Calculated properties

With PBEsol, we obtain for Zr (Fm-3m) a density of electronic states g(E) within roughly 0.4 eV on either side of the Fermi level of 1.417 states/eV per atom, a polarization-averaged intraband plasma energy of 6.883 eV and an orientation-averaged ρλ product of 5.687 10⁻¹⁶ Ω m².